bare GaAs(110), Cl atom (bonded to Ga of the surface) of reacted SiH2Cl2 (split into ClH2Si (on As) and Cl (on Ga)), coverage 0.74 per nm²; HSE06 ΔSCF on r2SCAN+rVV10 geometries (remark: its lab check passed, but had no case like this; other products may be lower); Cl 2p3/2 XPS peak position on a binding-energy scale zeroed at the adsorbate-free surface's vacuum level and calibrated with one measured line: 202.84 eV
β-Si3N4(10-10) with 4.5 NH2 and 4.5 NH per nm², Cl atom (bonded to Hf; one of 4 alike) of intact adsorbed HfCl4, coverage 0.76 per nm²; HSE06 ΔSCF on r2SCAN+rVV10 geometries (remark: its lab check passed, but had no case like this); Cl 2p3/2 XPS peak position on a binding-energy scale zeroed at the adsorbate-free surface's vacuum level and calibrated with one measured line: 202.62 eV
clean (0001) surface of ruthenium, Cl atom (bonded to H, and to Ru of the surface) of intact adsorbed HCl, adsorbed at an areal density of 0.99/nm²; RPBE ΔSCF on r2SCAN+rVV10 geometries (remark: at best metastable, as a reacted form is lower); Cl 2p3/2 BE (vs. EF, one-point calibration to experiment): 200.43 eV
bare NiSi (010) substrate (Pnma axes, b < a, c), Cl atom (bonded to Zr, and to 2 Ni of the surface) of intact adsorbed ZrCl4, adsorbed at an areal density of 0.89/nm²; RPBE ΔSCF on r2SCAN+rVV10 geometries (remark: its lab check passed, but had no case like this; the thin slab distorts; the surface is metastable, as it has a lower form; a bond of the surface opens); Cl 2p3/2 BE (vs. EF, one-point calibration to experiment): 199.23 eV